{"compound": "Si dangling bond bonded to two O atoms and one Si atom near the interface between SiO₂ and Si(110)", "system": "1.4 Å into the amorphous SiO2 from interface 1, total charge 0, reaction: Si• + HF → Si-F + H", "method": "LC-ωPBE", "remark": "one path at one site in one model; the released atom ends up bonded, not free; more than one step, with one saddle converged; not checked against measurements", "relative energy of the transition state (zero: separated neutral dangling bond and HF gas molecule) [eV]": 0.44}
{"compound": "As_2O≡Ga• centre near the interface of Al₂O₃ on cation-terminated In₀.₅Ga₀.₅As(001)", "system": "0.5 Å into the In0.5Ga0.5As from interface 2, the lower cation-terminated (001) face of In0.5Ga0.5As against Al2O3, total charge 0, reaction: among the atoms of Ga• + HF, a step that breaks In-As, In-F, Al-O and O-H and forms Ga-F, In-H and Al-F", "method": "LC-ωPBE", "remark": "one path at one site in one model; a more direct path may be much lower; not checked against measurements", "relative energy of the transition state (zero: separated neutral dangling bond and HF gas molecule) [eV]": 0.16}
{"compound": "•Si≡Si3 defect near the HfSiO₄/Si(001) interface", "system": "0.6 Å into the Si from interface 1, the upper (001) face of Si against HfSiO4, total charge 0, reaction: Si• + HF → Si-F + H", "method": "r2SCAN", "remark": "one path at one site in one model; the released atom ends up bonded, not free; more than one step, with one saddle converged; not checked against measurements", "relative energy of the transition state (zero: separated neutral dangling bond and HF gas molecule) [eV]": 0.72}
{"compound": "a Si dangling bond (backed by two Ge and one Si) near the interface of HfO2/SiO2 on Si0.75Ge0.25(001) strained to Si", "system": "0.6 Å into the Si0.75Ge0.25 from interface 4, the lower (001) face of Si0.75Ge0.25 against SiO2, total charge 0, reaction: Si• + HF → Si-F + H", "method": "LC-ωPBE", "remark": "one path at one site in one model; a route with other bond changes is lower; the released atom ends up bonded, not free; not checked against measurements", "relative energy of the transition state (zero: separated neutral dangling bond and HF gas molecule) [eV]": 1.85}
{"compound": "arsenic dangling bond backed by two gallium atoms in the vicinity of the interface of Al₂O₃ with arsenic-terminated GaAs(001)", "system": "0.7 Å into the GaAs from interface 1, the upper As-terminated (001) face of GaAs against Al2O3, total charge 0, reaction: among the atoms of As• + HF, a step that breaks As-As, O-Al and F-H and forms As-H, As-As and Al-F", "method": "RPBE", "remark": "one path at one site in one model; a more direct path may be much lower; may include a change elsewhere in the stack; not checked against measurements", "relative energy of the transition state (zero: separated neutral dangling bond and HF gas molecule) [eV]": 0.55}
{"compound": "Si(001) surface covered with Si₄O₅N₂", "system": "Si dangling bond (backed by three Si, a centre of the Pb family) near the interface, 0.9 Å into the Si from interface 1, total charge 0, reaction: Si• + HF → Si-F + H", "method": "r²SCAN+rVV10", "remark": "one path at one site in one model; a route with other bond changes is lower; the released atom ends up bonded, not free; not checked against measurements", "relative energy of the transition state (zero: separated neutral dangling bond and HF gas molecule) [eV]": 0.96}
{"compound": "Ga dangling bond back-bonded to three N atoms near the interface of SiO₂ on the polar faces of Al₀.₂₅Ga₀.₇₅N", "system": "0.6 Å into the Al0.25Ga0.75N from interface 1, the metal face, (0001), of Al0.25Ga0.75N against SiO2, total charge 0, reaction: Ga• + HF → Ga-F + H", "method": "r²SCAN+rVV10", "remark": "one path at one site in one model; the released atom ends up bonded, not free; an end point may not be fully relaxed; a doubtful saddle; no saddle lies above both ends; more than one step, with one saddle converged; not checked against measurements", "relative energy of the transition state (zero: separated neutral dangling bond and HF gas molecule) [eV]": -0.79}